## tetragonal La2CdZnAs2O2 (P-4m2, tetragonal), neutral V_{La} center, 32-atom cell, from the pure elements
r²SCAN+D3(BJ)-ATM results
remark: doubtful: it includes the strain energy of another functional's geometry
defect formation energy: 9.0 eV

## Mg5Y (R32), neutral Mg vacancy (next to 9 Mg and 3 Y), 24-atom cell, Mg-rich
SevenNet-0 (machine-learned potential) results
defect formation energy: 0.8 eV